## alpha-quartz SiO2 (P3221), interstitial Ir, in its lowest form at each charge
DFT (r2SCAN) results
remark: the supercell may bias an open shell's anisotropy; not checked against measurements
slope of the formation energy with tensile biaxial strain in the (001) plane (charge +1, Fermi level at the valence band top): -90 meV/%
slope of the formation energy with tensile strain under uniaxial stress along [100] (charge +1, Fermi level at the valence band top, minimum over orientations): -48 meV/%
slope of the formation energy with tensile strain under uniaxial stress along [100] (charge +1, Fermi level at the valence band top, maximum over orientations): -16 meV/%

## the (211) twin boundary in rutile TiO2
DFT-PBEsol results
remark: not checked against measurements; may depend on the cell's size
grain boundary energy: 0.601 J/m²

## Cu$_2$O(100) with 5.6×10¹⁴ cm⁻² bridging OH (copper native oxide model), tricarbonyl(trimethylenemethane)ruthenium adsorbed on a full inhibitor layer of bis(dimethylamino)dimethylsilane (bound by SiMe2(NMe2)2 + H* → SiC4H12N* + C2H7N; 1.4 per nm²), less one molecule per cell,, slab cell with a surface area of 1.43 nm²
optB88-vdW//r2SCAN+rVV10 results
remark: not checked against measurements
molecular adsorption energy (negative if bound): -0.82 eV

## a 4-atom Ti cluster on bare tetragonal W2N(001), of the β-Mo2N type, lowest heaped or upright form
DFT-PBEsol results
remark: the surface is metastable, as it has a lower form
shortest Ti-Ti distance within the cluster: 2.64 Å
shortest distance to a surface N atom: 2.04 Å
net Bader charge on the cluster: 2.03 e
net Hirshfeld spin moment on the cluster: 3.6 μB
adhesion energy against the free cluster frozen in this shape (positive if bound): 10.96 eV

## Hf$_{0.5}$Zr$_{0.5}$O$_2$ in the tetragonal P42/nmc phase with 9.38% yttrium and 9.38% phosphorus substitution on the cation sublattice, fully relaxed, single Hf$_{13}$Zr$_{13}$Y$_3$P$_3$O$_{64}$ SQS
DFT (r2SCAN) results
remark: not checked against measurements; the tetragonal cell is distorted, and is tetragonal only on average
shortest edge of the pseudocubic cell: 5.094 Å
middle edge of the pseudocubic cell: 5.142 Å
longest edge of the pseudocubic cell: 5.202 Å

## benzotriazole adsorbed on amorphous HfO2 with 6.7 OH per nm², molecularly adsorbed at 0.84 per nm²
r2SCAN+rVV10 results
remark: one small patch, and a learned potential made the glass
deformation energy of the surface: 0.56 eV
deformation energy of the adsorbate: 0.14 eV
interaction energy of the deformed adsorbate and surface: -2.29 eV
nonlocal dispersion term of the adsorption energy: -0.63 eV

## amorphous In-Zn oxide (In:Zn = 1:5), O atom (bonded to 1 In and 3 Zn at 1.90 to 2.23 Å), defect-free, quenched sample 1
r2SCAN with semicore states results
remark: such values missed their lab check; a learned potential made the glass
quadrupole coupling C_Q of ¹⁷O: -2.44 MHz

## (Mg, Hf)-codoped w-Al$_{0.75}$Sc$_{0.25}$N with Mg on 2.08% and Hf on 2.08% of cation sites, fully relaxed, single Al$_{34}$Sc$_{12}$HfMgN$_{48}$ SQS
DFT (LDA) results
remark: the same calculation in r2SCAN+rVV10 missed its lab check
optical permittivity perpendicular to c: 5.22
optical permittivity along c: 5.49

## a-Al$_2$O$_3$/a-InGa$_3$Zn$_2$O$_8$ interface with a nearby oxygen vacancy, 2.6 Å into the amorphous InGa3Zn2O8 from interface 1, total charge +2, reaction: H in the O vacancy + H on a nearby anion → the vacancy + H2
hybrid DFT (HSE06) results
remark: one path at one site in one model; may include a change elsewhere in the stack; not checked against measurements
forward barrier: 0.85 eV
reverse barrier: 0.15 eV
reaction energy (final less initial state): 0.69 eV

## unsupported (001) nanosheet comprising 6 cationic layers of orthorhombic Pca21-ZrO$_2$, polar c axis, 1 HCl adsorbed on each surface per 27 Å² cell, surfaces labeled by the as-cut polarization
r2SCAN+rVV10 results
remark: not checked against measurements
energy of the crystal that it was cut from relative to the bulk monoclinic (P21/c) phase: 34.8 meV per cation

## amorphous SiOCN with 11% H (modelled as Si40O40N18C10H14), one N2 molecule
r2SCAN+rVV10 results
remark: not checked against measurements; the glass is a bond-switching model; for the intact gas, which may also react with the glass
solution energy at the lowest site (from the free gas, negative if bound, median over 5 cells): -0.30 eV
solution energy at the lowest site with zero-point energy (from the free gas, negative if bound, median over 5 cells): -0.28 eV

## amorphous InGaZnO_x (In/Ga/Zn molar ratio 5/1/3), O atom (bonded to 2 In and 1 Ga; 3.47 Å from the defect) at an O vacancy (charge +2; the missing O was bonded to 2 In and 2 Zn; nearest metals In at 2.4 Å, Zn at 2.5 Å, Zn at 2.5 Å, In at 2.7 Å and Zn at 3.0 Å)
LAK on r2SCAN geometries results
remark: such values missed their lab check; a learned potential made the glass
quadrupole coupling C_Q of ¹⁷O: 5.06 MHz

## Si$_3$H$_8$(a) → SiH$_3$SiH$_2$SiH$_2$(a) + H(a) on NiSi(111)-Ni/Si
harmonic transition-state theory on optB88-vdW//rev-vdW-DF2 results
remark: the same calculation in rev-vdW-DF2 missed its lab check on barriers
log10 of the forward rate constant in s⁻¹ (200 °C): 10.6
log10 of the forward rate constant in s⁻¹ (300 °C): 10.8
log10 of the forward rate constant in s⁻¹ (400 °C): 10.9
log10 of the backward rate constant in s⁻¹ (300 °C, per site at unit coverages): 2.2
log10 of the reaction probability per collision from the gas (300 °C): -0.4

## gaseous trimethoxyborane (B(OMe)3), B atom (bonded to 3 O), isolated molecule
r2SCAN ΔSCF on r2SCAN+rVV10 geometries results
core-level B 1s binding energy (from the vacuum level, calibrated to one measured line): 197.83 eV
core-level B 1s binding-energy shift (relative to B bonded to 3 Cl in gaseous BCl3): -2.15 eV
initial-state part of the B 1s shift (relative to B bonded to 3 Cl in gaseous BCl3): -2.92 eV
final-state (screening) part of the B 1s shift (relative to B bonded to 3 Cl in gaseous BCl3): 0.77 eV

## the gas-phase dissociative ionization e⁻ + Si(O)H2 → Si(O)H⁺ (rearranged) + H + 2 e⁻
r2SCAN-D4//ωB97X-D3(BJ) results
remark: not checked against measurements
thermochemical threshold energy at 0 K: 9.95 eV

## the third intermediate in the aqueous cleavage of the Si-N bond of Si(NH2)2F-NHSiH3 (a cluster model of silicon nitride) by H2O2 (keeping its O-O bond), 3 further explicit waters, etchant at 1 mol/L, associative path; at this point: adduct
B3LYP-D4/C-PCM results
Si-N distance (bond to the leaving group): 1.744 Å
Si-O distance (new bond): 1.687 Å
angle between the new bond and the bond to the leaving group: 118 degrees

## gas-phase reaction Ti(NMe2)4(py) → Ti(NMe2)4 + pyridine, py: pyridine
r2SCAN-D4//PBE0-D3(BJ) results
remark: not checked against measurements
bond dissociation enthalpy at 298 K: 28.8 kJ/mol

## gas-phase reaction VO(OiPr)3 → VO(OH)(OiPr)2 + propene
PBE0-D3(BJ) results
magnitude of the transition state's imaginary frequency: 1332 cm-1
C-H distance in the transition state (breaking bond): 1.246 Å
O-C distance in the transition state (breaking bond): 2.214 Å
O-H distance in the transition state (forming bond): 1.451 Å

## reaction cyclo[CCHCHCHCH]* → cyclo[CCCHCHCH]* + H* on Si-terminated CoSi$_2$(111)
harmonic transition-state theory on rev-vdW-DF2 results
remark: this method missed its lab check on barriers
log10 of the forward rate constant in s⁻¹ (200 °C): 3.2
log10 of the forward rate constant in s⁻¹ (300 °C): 4.9
log10 of the forward rate constant in s⁻¹ (400 °C): 6.1
log10 of the backward rate constant in s⁻¹ (300 °C, per site at unit coverages): 5.3

## am-Al$_2$O$_3$ with a surface OH concentration of 7.2 per nm², Cl atom (in CH3Cl2Si; bonded to Si; one of 2 alike) of reacted SiMeCl3 (split into CH3Cl2Si (on O) and Cl (with no bond to the surface)), adsorbed at an areal density of 0.90/nm²
HSE06 ΔSCF on r2SCAN+rVV10 geometries results
remark: its lab check passed, but had no case like this; one small patch, and a learned potential made the glass; the surface is metastable, as it has a lower form; other products may be lower
core-level Cl 2p3/2 binding energy (from the vacuum level of the adsorbate-free surface, calibrated to one measured line): 205.05 eV

## Si1 Ti1 (Pnma), N interstitial migration
PBEsol on rescaled r2SCAN geometries results
remark: not checked against measurements
migration barrier for diffusion along [010] (without zero-point energy): 1.19 eV
migration barrier for diffusion along [010] (with zero-point energy from r2SCAN): 1.20 eV

## gas-phase dissociative electron attachment e⁻ + Ir(EtCp)2 → Ir(EtCp) + EtCp⁻
ωB97M-V//ωB97X-D3(BJ) results
remark: not checked against measurements
thermochemical threshold energy at 0 K: 2.97 eV

## the aqueous reaction HBr + Hf(OH)3(OHf(OH)3) → HfBr(OH)3 + Hf(OH)4, undissociated molecules at 1 mol/L in pure water, no explicit solvent
PBE0-D3(BJ)/SMD//B3LYP-D4 results
remark: checked against only a few measurements
Gibbs energy of reaction at 25 °C: -38.7 kJ/mol

## C$_2$H$_6$ adsorbed on the Rh(111) surface
optB88-vdW//rev-vdW-DF2 results
remark: the same calculation in rev-vdW-DF2 missed its lab check
adsorption energy (negative if bound): -0.35 eV
formation energy (against CH4(g) and H2(g)): 0.36 eV

## O vacancy near the SiO$_2$/polar-GaN interfaces, 1.2 Å inside the a-SiO$_2$ layer, measured from interface 1 with the Ga-face (0001) of GaN, site bonded to 1 Ga atoms and 1 Si atoms
hybrid DFT (HSE06) results
remark: one site in one model
net spin moment (charge state 0): 0.00 μB
shortest distance across the vacancy, Si-Ga (charge state 0): 2.62 Å

## low-density a-InGaZnO$_4$ model with ρ = 5.53 g·cm⁻³, O atom (bonded to 4 In; 3.25 Å from the defect) at an O vacancy (charge 0; the missing O was bonded to 2 In and 2 Zn; nearest metals In at 1.6 Å, In at 1.9 Å, Zn at 2.4 Å, Zn at 3.1 Å and Ga at 3.6 Å)
HSE06 on r2SCAN geometries results
remark: such values missed their lab check; a learned potential made the glass
quadrupole coupling C_Q of ¹⁷O: -1.24 MHz

## aqueous reaction between Si(CH$_3$)$_3$(OSi(OH)$_3$) and HF yielding SiF(CH$_3$)$_3$ plus Si(OH)$_4$, in pure water, 1 M undissociated molecules, continuum solvation only
LC-ωPBE-D3(BJ)/SMD//B3LYP-D4 results
remark: checked against only a few measurements; the continuum hydrates HF too weakly
Gibbs energy of reaction at 25 °C: -35.2 kJ/mol

## 4H-SiC (space group P6₃mc) in which Te replaces 6.25% of the Si atoms (3.0×10²¹ cm⁻³), periodically repeated neutral dopants, k site coordinated by 4 C, r2SCAN lattice constants of the pristine host, site symmetry m, no SOC
HSE06 on r2SCAN geometries results
remark: not checked against measurements; its carriers are neither clearly free nor bound
magnetic moment per dopant: 0.12 μB
magnetic moment on Te: 0.03 μB
magnetic moment on Te's neighbors: 0.04 μB

## isolated neutral He–Te diatomic system, lowest unrestricted SCF solution located
scalar-relativistic r2SCAN results
net number of unpaired spins (0.35 Å apart): 0.00
net number of unpaired spins (0.4 Å apart): 0.00
net number of unpaired spins (0.45 Å apart): 0.00
net number of unpaired spins (0.5 Å apart): 0.00
net number of unpaired spins (0.6 Å apart): 0.00
net number of unpaired spins (0.7 Å apart): 0.00

## β-Si$_3$N$_4$, vanadium incorporated on the Si sublattice, minimum-energy configuration at every charge state
hybrid DFT (HSE06) results
remark: not checked against measurements
relaxation volume (charge -1, Fermi level at the valence band top): 8.5 Å³
relaxation volume (charge -1, Fermi level at the conduction band bottom): 6.3 Å³

## manganese at the Σ13 (431)[-111] symmetric tilt boundary of face-centered cubic Cu, replacing copper 1.6 Å from the grain-boundary plane, one solute atom for every 0.98 nm²
DFT (r2SCAN) results
remark: this method missed its lab check
segregation energy from a substitutional site in bulk Cu (negative if bound): -0.25 eV

## initially bare wurtzite ZnO(10-10), after replacing 1.5 O per nm² by 2 Cl each, 1.34 nm² cell
r2SCAN+rVV10 results
remark: from a provisional projection
mean ICOHP of the intact back bonds to O before the modification (surface Zn bonded to 1 Cl of the added atoms): -2.19 eV
mean ICOHP of the intact back bonds to O after the modification (surface Zn bonded to 1 Cl of the added atoms): -2.01 eV